Simulation summary

Within HSE, Al2SeS [R3m] (at 4.5 GPa) is found to have a calculated E_gap of 1.53 eV.

Within GGA-PBEsol, a 2D sheet of Mo₂Ta₂Se₃Te₅ (in the Mo₂V₂Se₃Te₅ lattice) is found to have a calculated E_gap of 0.00 eV.

Within GGA-PBE, Cd₄SiS₆ [No. 9] (under +3.6% shear between [010] and [100]) is found to have an electron effective mass of 0.19 m₀.

A 2D sheet of GeCrTe₃ (isotropic in-plane strain of +4%) was studied in r²SCAN, where its highest spin magnetic moment among all atomic sites equals 3.093 μ_B.